Computed values

ZrSi₂₉N₄₀ (Pm, #6); r²SCAN; ρ_calc 3.29 g/cm³; E_hull (compound itself excluded from the hull) 26 meV per atom; cohesive energy per atom 6.03 eV atom⁻¹
CuCSO₃F₃ (R3̄, #148); r2SCAN+rVV10; ρ_calc 3.25 g/cm³; E_hull (compound itself excluded from the hull) 228 meV per atom; cohesive energy per atom 4.22 eV atom⁻¹
NdTm₃S₆ (P2₁/m, #11); r²SCAN; ρ_calc 6.12 g/cm³; E_hull (compound itself excluded from the hull) -9 meV per atom
RbCuHfS₃ (Cmcm, #63); r²SCAN; ρ_calc 5.23 g/cm³; E_hull (compound itself excluded from the hull) -97 meV per atom; cohesive energy per atom 4.79 eV atom⁻¹